Computed values

Compound, System, Method, Remark, Maximum attractive force on the departing Cl atom [eV/Å], Outward normal displacement of Cl at peak force [Å], Exit angle relative to the surface normal as the chlorine breaks free [deg], Surface-parallel component of the Cl kinetic energy at escape [eV], Lattice kinetic energy as the departing Cl atom clears the slab [eV], Displacement of the most displaced slab atom as the chlorine atom clears the surface [Å]
"initially bare TiN(100), then modified (N replaced by 3 Cl: 1.4 per nm²)", "recoil ejection of Cl from the surface, T = 0 K, cell area A = 0.71 nm², E_recoil = 4.37 eV, outward and ⊥ surface, outermost Cl bound to 1 surface Ti, single trajectory", r²SCAN molecular dynamics, the fragment may still share charge with the slab where its flight was stopped, 2.06, 0.59, 0, 0.00, 0.31, 0.20
initially clean asymmetric-dimer Si(100)-p(2×2) with HCl added to a coverage of 0.8 × 10¹⁴ cm⁻², "recoil ejection of Cl from the surface, T = 0 K, cell area A = 1.18 nm², E_recoil = 5.064 eV, outward and ⊥ surface, outermost Cl bound to 1 surface Si, single trajectory", r²SCAN molecular dynamics, -, 2.53, 0.60, 20, 0.08, 0.25, 0.37